Relaxed structures from a DFT study of the gas-phase ligand exchange Ni(CH2CHCH2)2 + SiCl(CH3)3 → Ni(CH2CHCH2)Cl + Si(CH2CHCH2)(CH3)3

They can include metastable forms and fragments. Learned potentials proposed many of the starting structures.

The products' complex (9 C, 1 Cl, 19 H, 1 Ni and 1 Si atoms, singlet), relaxed in ωB97X-D3(BJ):
31
pbc="F F F"
Ni -0.727 1.732 0.384
C -0.453 2.471 -1.457
H -0.513 1.856 -2.36
H -1.15 3.318 -1.417
C 0.754 2.533 -0.731
H 1.576 1.855 -0.989
C 0.716 3.127 0.536
H 0.058 3.982 0.729
H 1.533 2.985 1.247
C -2.642 0.904 0.14
H -3.025 0.846 1.161
H -3.122 1.61 -0.544
C -1.773 -0.038 -0.342
H -1.572 -0.039 -1.419
C -1.253 -1.225 0.413
H -1.471 -1.127 1.486
H -1.803 -2.109 0.038
C 1.731 -0.669 1.234
H 2.758 -1.057 1.13
H 1.735 0.4 0.982
H 1.433 -0.738 2.291
Si 0.573 -1.657 0.155
C 0.761 -3.473 0.572
H 0.134 -4.105 -0.077
H 1.807 -3.799 0.453
H 0.469 -3.668 1.617
C 0.993 -1.389 -1.656
H 2.024 -1.717 -1.866
H 0.32 -1.963 -2.315
H 0.918 -0.328 -1.94
Cl -0.787 1.479 2.547
